| crystal | theory | shortest bond from adsorbate C to surface Rh [Å] | shortest bond from adsorbate H to surface Rh [Å] | longest C-H bond length within the adsorbate [Å] | C-C bond length within the adsorbate [Å] |
|---|---|---|---|---|---|
| CH<sub>2</sub>CH adsorbed on the Rh(111) surface | rev-vdW-DF2 | 2.00 | 1.92 | 1.17 | 1.43 |